DFT results

HSE06 on r²SCAN geometries gives an O atom (bonded to 1 Ga and 2 Zn at 1.81 to 1.95 Å) in amorphous InGaZnO4 of low density (5.53 g/cm³) (defect-free, quenched sample 7) (remark: such values missed their lab check; a learned potential made the glass) a NQCC C_Q for ¹⁷O of 3.58 MHz.